r2SCAN+rVV10 gives Ge on Al's site in Al4Sb3As in P-43m (an ordered alloy) (remark: this charge state isn't settled) a nearest-neighbour Ge–As distance, charge state 0 of 2.67 Å and a Ge displacement from the ideal lattice site, charge state 0 of 0.02 Å.